At the DD-r²SCANH with spin-orbit coupling level, distorted-rutile NbO2 in I41/a, no. 88 shows a calculated electronic band gap of 1.42 eV. When it is measured, the band gap is 0.88 eV.

At the DFT-HSE06 level, SeSn2Te in Pmc21, no. 26 shows a calculated electronic band gap of 0.85 eV.

At the DFT-r2SCAN level, Sc4TaN4 in P3m1 shows a calculated electronic band gap of 0.00 eV.

According to DFT-r2SCAN, F4HfMgO2Rb2 in P4/mmm, no. 123 has a calculated electronic band gap of 4.13 eV.